DFT results

With r2SCAN+SOC, we obtain for the (1 1 0) surface plane of tetragonal Sc$_3$Pd$_2$Zn in P4/mmm (7.0 Å film) (remark: doubtful) a density of states within about 0.2 eV of the Fermi energy of 0.703 states/eV per atom.

Calculations on tetragonal TiAg$_2$Al in P4/mmm with DFT (PBEsol) yield a density of states within about 0.2 eV of the Fermi energy of 0.625 states/eV per atom, a Fermi velocity averaged over the Fermi surface of 5.051 10⁵ m/s, a spin polarization P close to the Fermi level of 3.07 % and a maximum local spin moment of 0.739 μ_B.

With BEEF-vdW, we obtain for the (100) surface of Mg4LaIr2 in P42/mnm (8.4 Å film) a density of states within about 0.2 eV of the Fermi energy of 0.382 states/eV per atom.

With DFT (PBEsol), we obtain for the (010) surface of Ni3AgSn2Sb in Cm (8.2 Å film) a density of states within about 0.2 eV of the Fermi energy of 0.656 states/eV per atom.

Calculations on the (010) surface of CeRuSn in C2/m (9.5 Å film) with N12 yield a density of states within about 0.2 eV of the Fermi energy of 2.178 states/eV per atom.

Calculations on the (101) surface of WRu3Si2 in P4/mmm (11.0 Å film) with rev-vdW-DF2 yield a density of states within about 0.2 eV of the Fermi energy of 0.585 states/eV per atom.

With DFT-LDA, we obtain for tetragonal Ti$_2$MoGe$_2$ in P4/mbm a density of states within about 0.2 eV of the Fermi energy of 0.409 states/eV per atom.

With BEEF-vdW, we obtain for the (0 0 1) surface plane of orthorhombic ScTe$_2$ in Immm (13.5 Å film) (remark: doubtful) a density of states within about 0.2 eV of the Fermi energy of 0.537 states/eV per atom.

With hybrid DFT (HSE06), we obtain for the (10$\bar{1}$0) surface plane of rhombohedral Sc$_3$O in R$\bar{3}$c (6.4 Å film) a density of states within about 0.2 eV of the Fermi energy of 0.632 states/eV per atom.

With HISS, we obtain for the (10$\bar{1}$0) surface plane of hexagonal Mg$_3$Y$_3$CuZn$_2$ in P$\bar{6}$2m (6.4 Å film) a density of states within about 0.2 eV of the Fermi energy of 0.766 states/eV per atom.

With hybrid DFT (HSE06), we obtain for YCo2Ge2 in I4/mmm a density of states within about 0.2 eV of the Fermi energy of 0.235 states/eV per atom.

Calculations on the (0 1 0) surface plane of monoclinic YSc$_2$Hf$_3$N$_6$ in C2/m (9.6 Å film) with r2SCAN+D3(BJ)+SOC yield a density of states within about 0.2 eV of the Fermi energy of 0.478 states/eV per atom.

Calculations on the (1 1 1) surface plane of cubic NbW in Fd$\bar{3}$m (11.1 Å film) with HISS yield a density of states within about 0.2 eV of the Fermi energy of 0.759 states/eV per atom.

With hybrid DFT (HSE06), we obtain for a (001) slab of LaSn (about 13 Å thick) a density of states within about 0.2 eV of the Fermi energy of 0.481 states/eV per atom.

With r2SCAN+rVV10, we obtain for a sheet of WSnS4 in C2/m (2 layers) a density of states within about 0.2 eV of the Fermi energy of 0.267 states/eV per atom.

Calculations on the (100) surface of Zr3Ni in Cmcm (8.0 Å film) with DFT (PBEsol) yield a density of states within about 0.2 eV of the Fermi energy of 1.166 states/eV per atom.